Al(C₂H₅)(acac)* on Al-terminated Ni₂Al₃(101̄1) (acac: acetylacetonate) was studied in rev-vdW-DF2, where its largest C-O bond length inside the adsorbate equals 1.50 Å.